Calculated properties

When ZrV2O5 (Cmcm) is calculated with HSE06, the computed minimum direct band gap is 3.11 eV and the crystal density is 4.62 g/cm^3.